We ran r2SCAN+rVV10 on the reaction PhPO3H2 → C6H6O3P* + H* (by C-H scission; PhPO3H2 = phenylphosphonic acid) on clean (110) surface of tungsten (1.13 nm² cell) and found that its C–H separation at the saddle point for the bond that breaks is 1.67 Å and its lower bound on the saddle-point imaginary frequency is 1136 cm^-1.